[DFT-r2SCAN] nickel rhodium phosphide NiRhP in #129: highest phonon energy = 60 meV
[DFT-r2SCAN] La-Ni-Ga compound La3Ni4Ga2 in #12: highest phonon energy = 32 meV
[DFT-r2SCAN] Mg3Ru2 in P4132: highest phonon energy = 45 meV
[PBEsol + spin-orbit coupling] Yb-Ni-In compound YbNiIn2 in #63: highest phonon energy = 24 meV
[PBEsol on HSE06 bands] spinel ZnGa2O4 in #227, n-type conduction: highest phonon energy = 85 meV
[DFT-r2SCAN] rock salt HfC in #225: highest phonon energy = 88 meV
[DFT-r2SCAN] tetragonal YC2 in #139: highest phonon energy = 210 meV
[DFT-r2SCAN] ordered Zr0.25Ti0.75N in #65: highest phonon energy = 76 meV